Calculations on the reaction Ni(acac)2(g) + 2/3 Si3H8(g) → NiSi2(s) + 2 CH3C(O)CHCCH2(g) + 5/3 H2(g) + 2 H2O(g) (acac: acetylacetonate) with RPBE//rev-vdW-DF2 (remark: this method missed its lab check, putting depositions too far uphill) yield a ZPE-uncorrected reaction energy (electronic energies only) of 1.57 eV, a Gibbs reaction energy at 200 °C, all gases at 1 bar each of -1.49 eV, a Gibbs reaction energy at 300 °C, all gases at 1 bar each of -2.08 eV and a Gibbs reaction energy at 400 °C, all gases at 1 bar each of -2.68 eV. With rev-vdW-DF2, we obtain for the reaction Mo((CH3)3CN)2Cl2(g) → Mo(s) + 2 CH3C(CH2)CH3(g) + N2(g) + 2 HCl(g) (remark: this method missed its lab check, putting depositions too far uphill) a ZPE-uncorrected reaction energy (electronic energies only) of 2.94 eV, a Gibbs reaction energy at 200 °C, all gases at 1 bar each of -0.32 eV, a Gibbs reaction energy at 300 °C, all gases at 1 bar each of -0.92 eV and a Gibbs reaction energy at 400 °C, all gases at 1 bar each of -1.51 eV. Calculations on the reaction Ru(cymene)(chd)(g) + 8 N2H4(g) → Ru(s) + 16 HCN(g) + 19 H2(g) (chd: 1,3-cyclohexadiene, cymene: p-cymene) with optB88-vdW//rev-vdW-DF2 (remark: this method missed its lab check, putting depositions too far uphill) yield a ZPE-uncorrected reaction energy (electronic energies only) of 18.65 eV, a Gibbs reaction energy at 200 °C, all gases at 1 bar each of -4.16 eV, a Gibbs reaction energy at 300 °C, all gases at 1 bar each of -7.82 eV and a Gibbs reaction energy at 400 °C, all gases at 1 bar each of -11.54 eV. With r2SCAN+rVV10//rev-vdW-DF2, we obtain for the reaction Al(N(CH3)2)3(g) + IrF6(g) + 3/2 H2(g) → IrAl(s) + 3 CH3NCH2(g) + 6 HF(g) (remark: this method missed its lab check, putting depositions too far uphill) a ZPE-uncorrected reaction energy (electronic energies only) of -3.19 eV, a Gibbs reaction energy at 200 °C, all gases at 1 bar each of -7.40 eV, a Gibbs reaction energy at 300 °C, all gases at 1 bar each of -8.25 eV and a Gibbs reaction energy at 400 °C, all gases at 1 bar each of -9.09 eV. Calculations on the reaction Ni(CH2CHCH2)Cp(g) + 13/5 Al(C2H5)3(g) → NiAl(s) + 8/5 Al(C2H5)2Cp(g) + 23/5 C2H4(g) + 33/10 H2(g) with optB88-vdW//rev-vdW-DF2 (remark: this method missed its lab check, putting depositions too far uphill) yield a ZPE-uncorrected reaction energy (electronic energies only) of 2.09 eV, a Gibbs reaction energy at 200 °C, all gases at 1 bar each of -2.17 eV, a Gibbs reaction energy at 300 °C, all gases at 1 bar each of -2.90 eV and a Gibbs reaction energy at 400 °C, all gases at 1 bar each of -3.62 eV. Calculations on the reaction 3 RhCl(PF3)2(g) + 11 SiH2I2(g) → Rh3Si4(s) + 11/2 SiI4(g) + 6 PF3(g) + 3/2 SiCl2(g) + 11 H2(g) with optB88-vdW//rev-vdW-DF2 (remark: this method missed its lab check, putting depositions too far uphill) yield a ZPE-uncorrected reaction energy (electronic energies only) of -5.63 eV, a Gibbs reaction energy at 200 °C, all gases at 1 bar each of -11.22 eV, a Gibbs reaction energy at 300 °C, all gases at 1 bar each of -12.23 eV and a Gibbs reaction energy at 400 °C, all gases at 1 bar each of -13.25 eV. Calculations on the reaction NbBr5(g) + 13/8 Si2H6(g) → NbSi2(s) + 5/4 SiBr4(g) + 39/8 H2(g) with r2SCAN+rVV10//rev-vdW-DF2 (remark: this method missed its lab check, putting depositions too far uphill) yield a ZPE-uncorrected reaction energy (electronic energies only) of -2.26 eV, a Gibbs reaction energy at 200 °C, all gases at 1 bar each of -3.97 eV, a Gibbs reaction energy at 300 °C, all gases at 1 bar each of -4.29 eV and a Gibbs reaction energy at 400 °C, all gases at 1 bar each of -4.61 eV. Calculations on the reaction Ir(CH2CHCHCH2)Cp(g) + 47/2 H2O2(g) → Ir(s) + 9 CO2(g) + 29 H2O(g) with optB88-vdW//rev-vdW-DF2 (remark: this method missed its lab check, putting depositions too far uphill) yield a ZPE-uncorrected reaction energy (electronic energies only) of -74.34 eV, a Gibbs reaction energy at 200 °C, all gases at 1 bar each of -83.43 eV, a Gibbs reaction energy at 300 °C, all gases at 1 bar each of -85.24 eV and a Gibbs reaction energy at 400 °C, all gases at 1 bar each of -86.99 eV. With optB88-vdW//rev-vdW-DF2, we obtain for the reaction Co(iPr-amd)2(g) + 2 SiH3N(CH3)2(g) → CoSi2(s) + 2 HN(CH3)2(g) + 2 CH3CCH(g) + 4 CH3CN(g) + C2H4(g) + 7 H2(g) (iPr-amd: N,N'-diisopropylacetamidinate) (remark: this method missed its lab check, putting depositions too far uphill) a ZPE-uncorrected reaction energy (electronic energies only) of 9.30 eV, a Gibbs reaction energy at 200 °C, all gases at 1 bar each of -1.39 eV, a Gibbs reaction energy at 300 °C, all gases at 1 bar each of -3.27 eV and a Gibbs reaction energy at 400 °C, all gases at 1 bar each of -5.16 eV. Calculations on the reaction 1/2 [RhCl(PF3)2]2(g) + 1/6 SiH4(g) → Rh(s) + 2 PF3(g) + 1/6 SiCl2(g) + 2/3 HCl(g) with optB88-vdW//rev-vdW-DF2 (remark: this method missed its lab check, putting depositions too far uphill) yield a ZPE-uncorrected reaction energy (electronic energies only) of 1.09 eV, a Gibbs reaction energy at 200 °C, all gases at 1 bar each of -0.70 eV, a Gibbs reaction energy at 300 °C, all gases at 1 bar each of -1.04 eV and a Gibbs reaction energy at 400 °C, all gases at 1 bar each of -1.37 eV. With optB88-vdW//rev-vdW-DF2, we obtain for the reaction Cu(acac)2(g) + 7/2 [AlH(CH3)2]2(g) → CuAl(s) + Al(acac)(CH3)2(g) + AlH2(acac)(g) + 4 Al(CH3)3(g) + 5/2 H2(g) (acac: acetylacetonate) (remark: this method missed its lab check, putting depositions too far uphill) a ZPE-uncorrected reaction energy (electronic energies only) of -2.26 eV, a Gibbs reaction energy at 200 °C, all gases at 1 bar each of -5.24 eV, a Gibbs reaction energy at 300 °C, all gases at 1 bar each of -5.81 eV and a Gibbs reaction energy at 400 °C, all gases at 1 bar each of -6.37 eV. Calculations on TiCl4(g) + 4 SiH4(g) → TiSi2(s) + 2 SiCl2(g) + 8 H2(g) with r2SCAN+rVV10//rev-vdW-DF2 (remark: this method missed its lab check, putting depositions too far uphill) yield a ZPE-uncorrected reaction energy (electronic energies only) of 3.18 eV, a Gibbs reaction energy at 200 °C, all gases at 1 bar each of 0.11 eV, a Gibbs reaction energy at 300 °C, all gases at 1 bar each of -0.47 eV and a Gibbs reaction energy at 400 °C, all gases at 1 bar each of -1.06 eV. With r2SCAN+rVV10//rev-vdW-DF2, we obtain for the reaction MoO2Br2(g) + 5 SiH2I2(g) → MoSi2(s) + SiBr2(g) + 2 SiO(g) + 5 H2(g) + 10 I(g) (remark: this method missed its lab check, putting depositions too far uphill) a ZPE-uncorrected reaction energy (electronic energies only) of 20.13 eV, a Gibbs reaction energy at 200 °C, all gases at 1 bar each of 13.85 eV, a Gibbs reaction energy at 300 °C, all gases at 1 bar each of 12.59 eV and a Gibbs reaction energy at 400 °C, all gases at 1 bar each of 11.32 eV. Calculations on the reaction 11 Al(C2H5)3(g) + [RuCl4]2(g) → Ru2Al3(s) + 8 Al(C2H5)2Cl(g) + 17/2 C2H4(g) + 17/2 C2H6(g) with RPBE//rev-vdW-DF2 (remark: this method missed its lab check, putting depositions too far uphill) yield a ZPE-uncorrected reaction energy (electronic energies only) of -16.39 eV, a Gibbs reaction energy at 200 °C, all gases at 1 bar each of -24.67 eV, a Gibbs reaction energy at 300 °C, all gases at 1 bar each of -26.31 eV and a Gibbs reaction energy at 400 °C, all gases at 1 bar each of -27.89 eV. With r2SCAN+rVV10//rev-vdW-DF2, we obtain for the reaction Ta(CH3O)5(g) + 2 SiH4(g) → TaSi2(s) + 5 CO(g) + 23/2 H2(g) (remark: this method missed its lab check, putting depositions too far uphill) a ZPE-uncorrected reaction energy (electronic energies only) of 11.14 eV, a Gibbs reaction energy at 200 °C, all gases at 1 bar each of 1.10 eV, a Gibbs reaction energy at 300 °C, all gases at 1 bar each of -0.58 eV and a Gibbs reaction energy at 400 °C, all gases at 1 bar each of -2.28 eV. With RPBE//rev-vdW-DF2, we obtain for the reaction 3 Al(CH3)3(g) + TiI4(g) → Al3Ti(s) + 5/2 C2H6(g) + 4 CH3I(g) (remark: this method missed its lab check, putting depositions too far uphill) a ZPE-uncorrected reaction energy (electronic energies only) of 1.49 eV, a Gibbs reaction energy at 200 °C, all gases at 1 bar each of 1.17 eV, a Gibbs reaction energy at 300 °C, all gases at 1 bar each of 1.06 eV and a Gibbs reaction energy at 400 °C, all gases at 1 bar each of 0.97 eV. Calculations on the reaction 2 Ru(C6H6)(chd)(g) + 3 SiH4(g) → Ru2Si3(s) + 2 C6H6(g) + 6 C2H2(g) + 8 H2(g) (chd: 1,3-cyclohexadiene) with rev-vdW-DF2 (remark: this method missed its lab check, putting depositions too far uphill) yield a ZPE-uncorrected reaction energy (electronic energies only) of 8.62 eV, a Gibbs reaction energy at 200 °C, all gases at 1 bar each of 0.00 eV, a Gibbs reaction energy at 300 °C, all gases at 1 bar each of -1.56 eV and a Gibbs reaction energy at 400 °C, all gases at 1 bar each of -3.14 eV. With r2SCAN+rVV10//rev-vdW-DF2, we obtain for W(CO)6(g) + 2 SiH4(g) → WSi2(s) + 6 CO(g) + 4 H2(g) (remark: this method missed its lab check, putting depositions too far uphill) a ZPE-uncorrected reaction energy (electronic energies only) of 3.74 eV, a Gibbs reaction energy at 200 °C, all gases at 1 bar each of -1.02 eV, a Gibbs reaction energy at 300 °C, all gases at 1 bar each of -1.92 eV and a Gibbs reaction energy at 400 °C, all gases at 1 bar each of -2.82 eV. Calculations on the reaction 2 Al(C2H5)3(g) + 1/2 [Cu(Me-amd)]2(g) → CuAl2(s) + CH3CHNCH3(g) + 6 C2H4(g) + HCN(g) + 7/2 H2(g) (Me-amd: N,N'-dimethylacetamidinate) with RPBE//rev-vdW-DF2 (remark: this method missed its lab check, putting depositions too far uphill) yield a ZPE-uncorrected reaction energy (electronic energies only) of 5.16 eV, a Gibbs reaction energy at 200 °C, all gases at 1 bar each of -1.69 eV, a Gibbs reaction energy at 300 °C, all gases at 1 bar each of -2.89 eV and a Gibbs reaction energy at 400 °C, all gases at 1 bar each of -4.08 eV. Calculations on the reaction 1/2 [RhCl(PF3)2]2(g) + 2 AlI3(g) → RhAl(s) + AlClI2(g) + 2 PF3(g) + 2 I2(g) with r2SCAN+rVV10//rev-vdW-DF2 (remark: this method missed its lab check, putting depositions too far uphill) yield a ZPE-uncorrected reaction energy (electronic energies only) of 2.26 eV, a Gibbs reaction energy at 200 °C, all gases at 1 bar each of 0.39 eV, a Gibbs reaction energy at 300 °C, all gases at 1 bar each of 0.03 eV and a Gibbs reaction energy at 400 °C, all gases at 1 bar each of -0.31 eV. With RPBE//rev-vdW-DF2, we obtain for the reaction 2 Ir(EtCp)(cod)(g) + 9 Al(CH3)3(g) → Ir2Al9(s) + 57/2 C2H4(g) + 9/2 H2(g) (cod: 1,5-cyclooctadiene) (remark: this method missed its lab check, putting depositions too far uphill) a ZPE-uncorrected reaction energy (electronic energies only) of 9.20 eV, a Gibbs reaction energy at 200 °C, all gases at 1 bar each of -5.90 eV, a Gibbs reaction energy at 300 °C, all gases at 1 bar each of -8.74 eV and a Gibbs reaction energy at 400 °C, all gases at 1 bar each of -11.54 eV. Calculations on the reaction Ru(CO)5(g) → Ru(s) + 5/2 C(s) + 5/2 CO2(g) with rev-vdW-DF2 (remark: this method missed its lab check, putting depositions too far uphill) yield a ZPE-uncorrected reaction energy (electronic energies only) of -2.92 eV, a Gibbs reaction energy at 200 °C, all gases at 1 bar each of -3.33 eV, a Gibbs reaction energy at 300 °C, all gases at 1 bar each of -3.42 eV and a Gibbs reaction energy at 400 °C, all gases at 1 bar each of -3.50 eV. Calculations on the reaction TiCl4(g) + SiCl4(g) + 4 H2(g) → TiSi(s) + 8 HCl(g) with r2SCAN+rVV10//rev-vdW-DF2 (remark: this method missed its lab check, putting depositions too far uphill) yield a ZPE-uncorrected reaction energy (electronic energies only) of 6.54 eV, a Gibbs reaction energy at 200 °C, all gases at 1 bar each of 5.08 eV, a Gibbs reaction energy at 300 °C, all gases at 1 bar each of 4.77 eV and a Gibbs reaction energy at 400 °C, all gases at 1 bar each of 4.47 eV. Calculations on the reaction Co(Me-amd)2(g) + SiHCl3(g) → CoSi(s) + 2 CH3NCNCH3(g) + C2H4(g) + 3 HCl(g) (Me-amd: N,N'-dimethylacetamidinate) with optB88-vdW//rev-vdW-DF2 (remark: this method missed its lab check, putting depositions too far uphill) yield a ZPE-uncorrected reaction energy (electronic energies only) of 3.72 eV, a Gibbs reaction energy at 200 °C, all gases at 1 bar each of 0.63 eV, a Gibbs reaction energy at 300 °C, all gases at 1 bar each of 0.06 eV and a Gibbs reaction energy at 400 °C, all gases at 1 bar each of -0.50 eV.